First-principles data

Compound & Symmetry & Theory & Remark & Magnetic moment per atom [μ_B/atom] \\
\hline
MgAl$_{3}$SiO$_{6}$(BO$_{3}$) & Pnma, #62 & r2SCAN & - & 0.00 \\
niobium ditelluride & R3m, #160 & r2SCAN+D4 & the magnetic order is undecided & 0.30 \\
LiRhP$_{2}$O$_{7}$ & P2$_{1}$, #4 & r2SCAN+D4 & - & 0.00 \\
B$_{5}$AsP$_{4}$ & I$\bar{4}$m2, #119 & r2SCAN+rVV10 & - & 0.00 \\
KCa2Ni2Ru4P6 & I4/mmm & r2SCAN & - & 0.00 \\
LiAgF4 & I-4 & HSEsol & - & 0.00 \\
ThCr$_{2}$Si$_{2}$ & I4/mmm, #139 & r2SCAN & - & 0.00 \\
MnNi$_{2}$Ga$_{3}$ & P$\bar{3}$m1, #164 & r2SCAN & - & 0.00 \\
Ni$_{6}$BP$_{2}$ & I4/mmm, #139 & r2SCAN & - & 0.00 \\
CaMgAsN$_{3}$ & Cc, #9 & HSE06 & - & 0.00 \\
Dy$_{4}$O$_{5}$Se & P$\bar{3}$m1, #164 & r2SCAN & 4f moments left out & 0.00 \\
Mg$_{4}$HfTi$_{3}$N$_{8}$ & C2/m, #12 & r2SCAN+rVV10 & - & 0.00 \\